Calculated properties

rev-vdW-DF2 run on Co(PF3)3* on Al/Co-terminated CoAl(110) (remark: some starts fell apart, so it may be short-lived) finished: shortest bond from adsorbate Co to surface Al = 2.42 Å, longest Co-P bond length within the adsorbate = 2.08 Å, longest F-P bond length within the adsorbate = 1.60 Å